{"compound": "Ir₃Si₂", "space_group": "C2/m, monoclinic", "method": "DFT (LDA)", "density of states within about 0.4 eV of the Fermi level [states/eV per atom]": 0.228}
{"compound": "BaCu2Si2N", "space_group": "Fmmm", "method": "DFT-r2SCAN", "density of states within about 0.4 eV of the Fermi level [states/eV per atom]": 0.297, "highest zone-centre vibration of the computed cell [cm⁻¹]": 943.1}
{"compound": "In₅GaAs₃Bi₃", "space_group": "P3m1, trigonal", "method": "DFT-PBEsol", "density of states within about 0.4 eV of the Fermi level [states/eV per atom]": 0.138, "shear modulus (Hill average) [GPa]": 17.00, "Young's modulus (Hill average) [GPa]": 45.15, "elastic constant C11 [GPa]": 67.39, "elastic constant C12 [GPa]": 32.67, "elastic constant C13 [GPa]": 28.74}
{"compound": "Ruddlesden-Popper Sr3Fe2O6", "space_group": "I4/mmm", "method": "r2SCAN+rVV10", "remark": "not the ground state", "density of states within about 0.4 eV of the Fermi level [states/eV per atom]": 0.167, "spin polarisation near the Fermi level [%]": -50.64, "largest spin moment on one atom [μB]": 3.718}
{"compound": "Fe₆Ir₂RhAu₃", "space_group": "C2/m, monoclinic", "method": "vdW-DF-cx", "density of states within about 0.4 eV of the Fermi level [states/eV per atom]": 0.871, "spin polarisation near the Fermi level [%]": -35.17, "largest spin moment on one atom [μB]": 2.932}
{"compound": "TaMoIr₁₀", "space_group": "C2/m, monoclinic", "method": "DFT-HSE06", "density of states within about 0.4 eV of the Fermi level [states/eV per atom]": 0.464}
{"compound": "Zr₆AgIn", "space_group": "Pm-3, cubic", "method": "DFT-PBEsol", "density of states within about 0.4 eV of the Fermi level [states/eV per atom]": 0.959, "shear modulus (Hill average) [GPa]": 55.54, "Young's modulus (Hill average) [GPa]": 142.6, "elastic constant C11 [GPa]": 212.9, "elastic constant C12 [GPa]": 58.65, "elastic constant C44 [GPa]": 44.49}
{"compound": "NbNiSi", "space_group": "P4/nmm, tetragonal", "method": "DFT (LDA)", "density of states within about 0.4 eV of the Fermi level [states/eV per atom]": 0.675}